Calculated properties

OFR2 gives Pd8Au2Te (110) [#12] (slab thickness = 7.8 Å) a density of states within about 0.2 eV of the Fermi energy of 0.948 states/eV per atom. PBEsol predicts that Ag2AlBSe4 (100) [#82] (slab thickness = 5.8 Å) has an average nearest-neighbor distance of 2.176 Å, a film thickness measured between the outermost atomic centers of 7.144 Å and a minimum distance between any two atoms of 1.873 Å. r2SCAN predicts that Pd5Zn4Al (110) [#123] (slab thickness = 4.4 Å) has a vacuum work function of 4.6 eV. HSE06 predicts that the (010) surface of Tl5BiSe4 [C2/m] (6.4 Å film) has a theoretical energy band gap of 0.2 eV. HSE06 gives a Sc-on-Pt substitution (next to 3 Pt and 3 Te) in mitrofanovite Pt3Te4 [#166] (1 out of 12) a density of states within about 0.4 eV of the Fermi energy of 0.313 states/eV per atom. r2SCAN+SOC predicts that SnGe4 [Imma] has a density of states within about 0.4 eV of the Fermi energy of 0.045 states/eV per atom. HSEsol predicts that Hf3Ru2Ir [P4/mmm] has a theoretical energy band gap of 0.0 eV. HSE06 gives a Cu-on-Zn substitution in Mg2ZnS3 [#9] (1 out of 6) a cell parameter a of 6.856 Å, a unit-cell parameter b of 11.80 Å, a lattice parameter c of 6.845 Å, an average distance from the dopant site to its 4 nearest neighbors of 2.331 Å and a volume change per atom of -0.348 %. SOGGA predicts that U2Fe2Sn (100) [#127] (slab thickness = 7.2 Å) (remark: doubtful: it includes the strain energy of another functional's geometry) has an E_surf of 2.1 J/m². HSE06 predicts that YVN2 [P63/mmc] has a theoretical width of the largest electronic gap close to E_F of 0.324 eV and a theoretical electronic gap between occupied and empty levels of 0.324 eV. PBEsol gives PtCo2CuRuAl5 [#8] an E_form of -0.5 eV atom⁻¹. PET-OMat-S (machine-learned potential) predicts that the (100) surface of CeRh2B2C [I4/mmm] (7.6 Å film) has an E_surf of 1.8 J/m².